Within PBEsol, substitutional Si on the Sb site (site 7 of 8) in ordered In0.75Al0.25Sb [Cm] (1 in 16) is found to have a substitutional energy of 0.9 eV.

Substitutional La on the Lu site in LuCuSi (lutetium copper silicide) [P63/mmc] (1 in 8) was studied in r2SCAN, where its substitutional energy equals 0.4 eV.